Relaxed structures from a DFT study of F on O's site next to Sc on Hf's site in HfZrO4 (Pc)

They can include metastable forms and reference structures, such as a clean host or a free molecule. Learned potentials proposed many of the starting structures, and made any amorphous part.

A periodic cell (FHf23O95ScZr24, charge -2), relaxed in HSEsol:
144
Lattice="-5.2272 -10.0283 5.0346 -5.188 5.0142 -10.0692 5.2403 -5.0142 -10.0692" pbc="T T T"
Zr -0.125 -1.202 -17.61
O -1.362 -4.85 -16.372
O -1.342 0.183 -16.379
O -0.677 -2.163 -15.824
Sc 0.193 -3.887 -15.159
Hf -2.385 -6.17 -15.105
Hf -2.369 -1.181 -15.106
O -1.221 0.293 -13.889
O -3.764 -5.195 -13.84
O -1.168 -4.807 -13.829
O -3.795 -0.202 -13.845
O -4.496 -7.867 -13.362
O -1.865 -7.177 -13.343
O -4.483 -2.869 -13.29
O -1.849 -2.111 -13.288
F 0.711 -2.8 -13.231
Zr -2.719 -8.871 -12.652
Zr -5.32 -6.181 -12.582
Zr -0.162 -6.168 -12.569
Zr -2.705 -3.831 -12.569
Zr -2.761 1.166 -12.6
Zr 2.533 -3.877 -12.532
Zr -0.166 -0.942 -12.528
O -3.953 -10.225 -11.352
O -1.366 -9.842 -11.344
O -3.995 -5.204 -11.293
O 1.23 -5.216 -11.308
O -1.399 -4.855 -11.282
O 3.862 -4.858 -11.323
O -3.979 -0.185 -11.319
O -1.424 0.171 -11.279
O -3.289 -7.854 -10.973
O -5.936 -7.201 -10.848
O -3.3 -2.838 -10.782
O -5.891 -2.157 -10.761
O -0.686 -2.174 -10.763
O -3.298 2.175 -10.791
O -0.712 -7.192 -10.74
O 1.953 -2.927 -10.733
Hf -4.991 -8.848 -10.154
Hf -2.426 -11.193 -10.089
Hf 0.164 -8.878 -10.065
Hf 2.789 -6.193 -10.058
Hf -5.02 1.159 -10.073
Hf -2.503 -6.285 -9.957
Hf -5.016 -3.854 -10.038
Hf 0.169 -3.858 -10.05
Hf -2.426 -1.188 -10.037
O -3.872 -10.219 -8.833
O -1.206 -9.884 -8.846
O 1.422 -5.216 -8.8
O -3.751 -5.085 -8.79
O -6.375 -4.867 -8.803
O -1.174 -4.842 -8.78
O 4.027 -4.838 -8.824
O -3.8 -0.176 -8.814
O -6.41 0.192 -8.819
O -1.188 0.194 -8.807
O -4.242 -7.551 -8.726
O -1.962 -12.199 -8.268
O 0.706 -7.901 -8.258
O 3.303 -7.179 -8.274
O -4.495 -2.821 -8.25
O -7.113 -2.162 -8.28
O -4.515 2.14 -8.275
O -7.081 -7.18 -8.243
O -1.866 -7.178 -8.177
O 0.697 -2.868 -8.241
O -1.892 -2.143 -8.247
Zr -0.168 -11.178 -7.568
Zr -7.938 -3.85 -7.553
Zr 2.468 -3.843 -7.553
Zr -0.133 -1.147 -7.551
Zr 2.464 -8.874 -7.549
Zr -2.936 -8.847 -7.473
Zr -5.323 -6.323 -7.488
Zr -0.134 -6.206 -7.537
Zr -2.73 -3.831 -7.527
Zr -5.351 -1.153 -7.544
Zr -2.751 1.176 -7.526
O 1.231 -10.237 -6.287
O -1.347 -9.829 -6.289
O -9.192 -5.206 -6.297
O -3.957 -5.222 -6.272
O 1.253 -5.203 -6.279
O -6.577 -4.821 -6.286
O -1.351 -4.813 -6.267
O -3.95 -0.23 -6.294
O -1.36 0.2 -6.269
O -3.879 -10.408 -6.187
O -0.707 -12.231 -5.789
O -5.902 -2.172 -5.751
O -3.265 -7.862 -5.663
O 1.912 -7.871 -5.744
O -0.661 -7.147 -5.678
O -8.501 -2.858 -5.742
O -3.29 -2.859 -5.7
O 1.91 -2.846 -5.727
O -0.702 -2.153 -5.722
O -3.315 2.168 -5.738
O -5.91 -7.131 -5.64
Hf -5.006 -8.884 -5.109
Hf 0.191 -13.885 -5.047
Hf -2.387 -11.216 -5.026
Hf 0.183 -8.871 -5.041
Hf -7.64 -6.176 -5.036
Hf -2.402 -6.158 -5.011
Hf -5.027 -3.854 -5.044
Hf 0.187 -3.852 -5.05
Hf -2.443 -1.139 -5.019
O -3.8 -10.221 -3.752
O -1.189 -9.844 -3.771
O -9.033 -5.213 -3.799
O -3.805 -5.195 -3.766
O -6.402 -4.831 -3.791
O -1.199 -4.807 -3.764
O -1.179 0.182 -3.764
O -3.796 -0.116 -3.745
O -1.905 -12.189 -3.224
O -4.516 -7.874 -3.221
O -1.913 -7.151 -3.198
O -7.157 -7.144 -3.2
O 0.698 -2.867 -3.236
O -4.526 -2.845 -3.225
O -1.924 -2.135 -3.205
Zr -2.773 -8.857 -2.521
Zr -5.368 -6.203 -2.525
Zr -0.148 -6.197 -2.515
Zr -2.775 -3.833 -2.509
Zr -0.143 -1.185 -2.518
O -3.984 -10.219 -1.235
O -1.39 -9.828 -1.246
O -4.001 -5.209 -1.248
O -1.392 -4.819 -1.25
O -3.318 -7.864 -0.699
O -5.926 -7.181 -0.697
O -3.327 -2.858 -0.694
O -0.712 -2.172 -0.706
Hf -2.412 -11.185 0.001
Hf -5.036 -8.858 0.009
Hf -2.436 -6.178 -0.006
O -3.803 -10.225 1.262
O -3.824 -5.216 1.259
O -4.545 -7.882 1.812
